First-principles data

formula & symmetry & system & method & remark & magnetic moment [μB per atom] \\
\hline
BaFe₂Se₄(1 0 0) slab & I4/m & 11.5 Å film & DFT-PBEsol & - & 0.28 \\
Rb2ReBr6 & Fm-3m & (110) surface, 11.1 Å film & DFT-r2SCAN & not the ground state & 0.33 \\
ScMnRh2 & Fm-3m & (110) surface, 6.5 Å film & DFT-r2SCAN & - & 1.18 \\
NaTl₂CrCl₆(10-10) slab & P-3m1 & 6.0 Å film & HSE12s & - & 0.30 \\
Ba₃MnN₃ & P6₃/m & - & DFT-PBEsol & - & 0.13 \\
MnFe4Ni5 & P4/m & (110) surface, 11.7 Å film & DFT-HSE06 & - & 2.02 \\
BaCaFeN₂(0 1 0) slab & C2/m & 9.9 Å film & DFT-r2SCAN & not the ground state & 0.60 \\
Pt3PdNi4 & P4mm & (110) surface, 3.8 Å film & DFT-HSE06 & doubtful: the cells may be in different spin or electronic states, so their differences needn't come from the stated change & 0.72 \\
CoPdNi & C2/m & (100) surface, 15.9 Å film & DFT-HSE06 & - & 1.10 \\
Cs2NaTiBr6 & - & (110) film, about 8 Å thick, with I for the outermost Br & DFT-PBEsol & - & 0.10 \\
Cr₄InAlC₂(11-20) slab & P-6m2 & 4.3 Å film & DFT-r2SCAN & - & 0.66 \\
Co₈MnAl₃Ga₄ & Pm-3m & - & DFT-r2SCAN & - & 0.41 \\
Mg4NiO5 & C2/m & (100) surface, 8.6 Å film & vdW-DF2 & - & 0.21 \\
TiIrCoSi(1 1 0) slab & F-43m & 10.4 Å film & DFT-PBEsol & not the ground state & 0.14 \\
DyMoB4 & Pbam & (010) surface, 11.6 Å film & DFT-PBEsol & - & 0.80 \\
MoCoSi & F-43m & - & DFT-PBEsol & - & 0.18 \\
VGeO₄ & I4₁md & - & DFT (LDA) & - & 0.17 \\
UNi2In & Fm-3m & (110) surface, 6.8 Å film & DFT-PBEsol & - & 0.42 \\
CaMnFeGe₂(1 0 0) slab & I-4m2 & 7.7 Å film & HSE12s & - & 1.26 \\
BaSrCaRuO6 & F-43m & - & DFT-HSE06 & not the ground state & 0.20 \\
SrMnSb₂ & P4/nmm & - & BLYP & not the ground state & 0.87 \\
Hf₂Mn₃Ga(10-10) slab & P6₃/mmc & 12.7 Å film & DFT-r2SCAN & - & 1.37 \\
Co₄PdNi(1 1 0) slab & Amm2 & 6.4 Å film & DFT-r2SCAN & - & 1.45 \\
Mn₂Fe₄GeGa & Amm2 & - & DFT (LDA) & - & 1.21 \\